DFT results

When MgZnO2 (Pmc21) with Ge on 12.5% of the Mg sites (2.6×10²¹ cm⁻³) (ordered alloy, periodic array of neutral dopants, at the undoped r2SCAN lattice, no spin-orbit coupling) is calculated with HSE06 on r²SCAN geometries (remark: not checked against measurements; the host is distorted throughout the cell; the conduction band edge is ill-defined), the energy shift on doping of the lowest component of the split conduction band minimum is -2.457 eV, the spectral weight of the lowest level of the split conduction band edge is 30 %, the doping-induced shift of the second-lowest level of the split conduction band edge is 0.810 eV and the fraction of conduction-band-edge spectral weight in the second lowest of the split levels is 63 %. When c-BN:S (F-43m) with S_N on 6.25% of N sites, 5.3×10²¹ cm⁻³ (periodically doped with neutral impurities, r2SCAN cell parameters from before doping, excluding SOC) is calculated with r²SCAN (remark: not checked against measurements), the energy shift on doping of the lowest component of the split conduction band minimum is -0.557 eV, the spectral weight of the lowest level of the split conduction band edge is 32 %, the doping-induced shift of the second-lowest level of the split conduction band edge is -0.350 eV and the fraction of conduction-band-edge spectral weight in the second lowest of the split levels is 66 %.